Calculated properties

compound; symmetry; case; lab value; theory; result
spinel GaV2O4; #227; -; -; PBEsol, with faces that a learned potential relaxed and DFT didn't; formation energy of a 5 nm nanoparticle from MLIP-relaxed slabs (no DFT relaxation) -1.956 eV atom⁻¹
Zr30In5CBi18; #166; (0001) surface; -; r2SCAN; E_surf 1.1 J/m2
CaMgAl2Si2N6; #7; -; -; r2SCAN; "modulus of elasticity in shear 85 GPa; modulus of elasticity 219 GPa"
yttrium platinum silicide (YPt5Si); #123; (1 1 2) surface; -; r2SCAN; E_surf 1.7 J/m2
Zr2OsAl3 intermetallic; #194; -; -; r2SCAN; "rms Fermi velocity 3.11 10⁵ m/s; ωp (E ∥ a) 2.18 eV; plasma energy along the b direction 2.18 eV; intraband plasma frequency for c-axis polarisation 3.85 eV"
NaPtIr2Te6; P-31m; -; -; r2SCAN+rVV10; net magnetic moment μ 0.0 μ_B/atom
LaCuOSe; #129; -; band gap = 2.8 eV (ZrCuSiAs type); an optimally tuned hybrid with spin-orbit coupling; theoretical band gap 3.0 eV
sodium tantalum tungsten sulfide (NaTaWS4); #59; -; -; r2SCAN; formation energy -1.2 eV atom⁻¹
Y7TiGeW7O32; #1; -; -; r2SCAN+U; V/N 12 Å³ per atom
Y2CClF; P321; -; -; r2SCAN+rVV10; formation energy -2.2 eV atom⁻¹
LiBaAgGeS4; #113; -; -; r2SCAN+rVV10; net magnetic moment μ 0.0 μ_B/atom
cadmium ruthenium chloride (Cd2RuCl6); #12; -; -; r2SCAN+rVV10; "decomposition energy ΔEd (compound minus competing phases) 43 meV/atom; cohesive energy per atom 3.04 eV atom⁻¹"
vanadium fluoride (VF2); #62; -; -; r2SCAN; "maximum local moment m_max 2.26 Bohr magnetons; Js 0.00 T; energetic preference for ferromagnetism over the lowest-lying alternative ordering -11 meV per magnetic atom"
Ti2MoFe intermetallic; #225; -; -; r2SCAN; V/N 15 Å³ per atom
SrSiBH; #156; -; -; r2SCAN; net magnetic moment μ 0.0 μ_B/atom
sodium copper sulfide (NaCu4S3); #166; element: Cu; -; r2SCAN; theoretical energy gap Eg of the copper-filled host 0.00 eV